Simulation summary

Crystal; Space group; expt.; Method; Result
Bi2MgIrO6; P21/c; -; r²SCAN; "Mg quadrupolar coupling magnitude 3.47 MHz; Mg NQR frequency ν_NQR (highest line) 0.949 MHz"
SrCa3Rh; Pm-3m; -; r²SCAN; ΔHf -0.21 eV/atom
C10H8ClMnN3O2; P-1; -; r²SCAN+rVV10 shifted to the HSE06 gap; "static index of refraction (electronic only) 1.75; electronic contribution to the dielectric constant 3.06; n(589 nm) 1.79; double refraction at long wavelengths 0.343; birefringence at a wavelength of 589 nm 0.387; reciprocal dispersive power 26"
HgGaI; P3m1; -; r²SCAN+rVV10; "minimum mercury–gallium bond distance d_min 2.90 angstrom; minimum gallium–iodine bond distance d_min 3.11 angstrom"
BaPd4SbAs2; P4/mmm; -; r²SCAN; "mean Bader charge on barium atoms 1.30 e; mean Bader charge on palladium atoms -0.27 e; mean Bader charge on antimony atoms 0.51 e; mean Bader charge on arsenic atoms -0.37 e"
TaAl; Cmmm; -; r²SCAN; "absorption cross section per unit volume of a small sphere in water from 400 to 700 nm 17 μm²/μm³; absorption cross section per unit volume of a small sphere in water from 700 to 1350 nm 4.1 μm²/μm³"
LiNbO3; R3m; LiNbO3 (ferroelectric, R3c): optical gap 3.78 eV (direct, optical absorption); HSE; calculated bandgap 4.22 eV
CsTl; Fddd; -; r²SCAN; "dE_g/dP 33.8 meV/GPa; calculated volumetric deformation potential of the energy gap -0.34 eV; calculated derivative of the smallest direct gap with respect to ln V -1.23 eV; modulus of hydrostatic compression 10.0 GPa"
W2Rh3Ir3; Amm2; -; r²SCAN; "density of states at the Fermi level with spin-orbit coupling 0.63 per eV per atom; cohesive energy including spin-orbit coupling 6.60 eV/atom"
Sr6ON2F3; C2/m; -; r²SCAN; "EFG Vzz (O) -0.96 ×10²¹ V/m²; η of the EFG at O 0.84; O quadrupolar coupling magnitude 0.596 MHz; O NQR frequency ν_NQR (highest line) 0.162 MHz; EFG Vzz (N) 0.69 ×10²¹ V/m²; η of the EFG at N 0.74"
Sb2Se2BrCl; P3m1; -; r²SCAN+rVV10; ΔHf -0.53 eV/atom
K6HgO2; P-31m; -; HSE; calculated band gap with SOC 0.00 eV